We ran HSE06 hybrid DFT on Zn4S3Se (space group Amm2) and found that its calculated minimum direct band gap is 2.833 eV. We ran r2SCAN meta-GGA on InAl2N3 (space group P-3m1) (+1% uniaxial strain parallel to [1-100]) and found that its lowest zone-center optical phonon frequency (negative if imaginary) is 157.8 cm^-1, its lattice thermal conductivity at 300 K, averaged over x, y and z is 14.19 W/mK, its lattice thermal conductivity perpendicular to the c axis at 300 K is 14.96 W/mK, its c-axis κ_lat at 300 K is 12.65 W/mK and its orientation-averaged phonon thermal conductivity at 300 K for isotopically pure material is 14.20 W/mK. We ran DFT (PBEsol) on Mg3Ga2O6 (space group R3m) (-0.8% equibiaxial strain in (0001)) and found that its volume is 11.0 Å³ per atom. We ran SCAN on Mg2Pt6C (space group Fm-3m) (in the Mg2Rh6C lattice) and found that its electronic density of states near the Fermi level (within about 0.2 eV) is 0.117 states/eV per atom. We ran DFT (PBEsol) on NaCl (+2.4% equibiaxial strain in (110)) and found that its lowest zone-center optical phonon frequency (negative if imaginary) is 134.2 cm^-1, its mean clamped-ion dielectric constant is 2.541 and its orientationally averaged refractive index in the long-wavelength limit is 1.594. Experiment gives unstrained NaCl (Fm-3m) a refractive index of 1.49 (infrared). Experiment gives unstrained NaCl (NaCl type, Fm-3m) an electronic permittivity of 2.3. We ran HSE06 hybrid DFT on Fe2Ga2S5 (space group P-3m1) (uniaxially strained by +2.4% along [11-20], zero transverse strain) (remark: not the ground state) and found that its maximum local spin moment is 3.638 μ_B. We ran r2SCAN meta-GGA on Ca2SnGeSe4 (space group P2/m) and found that its calculated Eg is 1.23 eV. When zinc-blende BeSe (space group F-43m) is calculated with HSE06 hybrid DFT, the calculated Eg is 3.52 eV. Experimentally, it has a band gap of 4.2 eV. When Ca2LaTaO6 (space group R-3) (at 20 GPa) is calculated with DFT (PBEsol) (remark: without LO-TO splitting), the highest-frequency Γ mode without LO–TO splitting is 851 cm^-1. When pyrochlore Sc2Si2O7 (pressure: 2 GPa) is calculated with r2SCAN meta-GGA (remark: without LO-TO splitting), the highest-frequency Γ mode without LO–TO splitting is 888 cm^-1. When Na2ThAs2 (space group P-3m1) (ε_biax = +2.4% in the (11-20) plane, all other strains zero) is calculated with r2SCAN meta-GGA, the calculated Eg is 1.58 eV. We ran PBEsol+SOC on Ti3TaC2As2 (space group P3m1) (remark: doubtful: it includes the strain energy of another functional's geometry) and found that its ΔEf is -0.92 eV/atom. When HfZr2S6 (space group R-3) is calculated with r2SCAN meta-GGA (remark: doubtful: it includes the strain energy of another functional's geometry), the ΔEf is -1.83 eV/atom. When TiIr2Cu (space group I4/mmm) is calculated with r2SCAN meta-GGA, the electronic density of states near the Fermi level (within about 0.2 eV) is 0.795 states/eV per atom, the Fermi velocity averaged over the Fermi surface is 3.907 10⁵ m/s, the Drude plasma energy ħω_p averaged over directions is 5.591 eV, the free-carrier plasma energy in the ab plane is 5.659 eV, the bare c-axis plasma frequency ωp,c is 5.454 eV and the (ρλ)_avg over directions is 8.133 10⁻¹⁶ Ω m². We ran DFT (PBEsol) on SrAgO2 (space group P4/mmm) and found that its electrical resistivity at 300 K is 12.2 μΩ cm. We ran HSE06 hybrid DFT on TaRhPdAg (space group Pmmm) and found that its S-wave velocity of the polycrystalline material is 2.016 km/s and its θD from elastic constants is 271.7 K. When Cd3Hg3Se2Te4 (space group Cm) (+2.4% uniaxial strain along [010], other dimensions held) is calculated with PET-MAD-S 1.6 (machine-learned potential) (remark: without LO-TO splitting), the highest-frequency Γ mode without LO–TO splitting is 162 cm^-1. When Ti3Au2Ga (space group P4/mmm) is calculated with PET-OMAD-S (machine-learned potential), the G_VRH is 46.46 GPa, the polycrystalline Young's modulus (Hill) is 125.1 GPa, the elastic stiffness constant C11 is 152.3 GPa, the elastic stiffness constant C12 is 113.4 GPa, the elastic stiffness constant C13 is 127.5 GPa and the elastic stiffness constant C33 is 200.8 GPa. When TiCr2 (space group Fd-3m) is calculated with HSE06 hybrid DFT, the electronic density of states near the Fermi level (within about 0.2 eV) is 0.329 states/eV per atom. We ran r2SCAN meta-GGA on WMoRhAl9 (space group P312) and found that its basal-plane resistivity due to electron-phonon scattering at 300 K is 40.03 μΩ cm, its ρc (phonon-limited, 300 K) is 57.65 μΩ cm, its λe-ph is 0.299 and its mean free path of electrons at 300 K is 8.222 nm. When MoCl6 (space group P-31m) is calculated with optB86b-vdW, the lowest zone-center optical phonon frequency (negative if imaginary) is 73.64 cm^-1. We ran DFT (PBEsol) on Ba2Au (space group Fm-3m) and found that its volume is 39.4 Å³ per atom. We ran r2SCAN meta-GGA on Nb2Ni3 (space group Immm) (in the Nb2Pt3 lattice) and found that its lowest zone-center optical phonon frequency (negative if imaginary) is 62.67 cm^-1. When CaYAgIn (space group F-43m) is calculated with DFT (PBEsol), the lowest zone-center optical phonon frequency (negative if imaginary) is 62.72 cm^-1 and the mean free path of electrons at 300 K is 4.814 nm.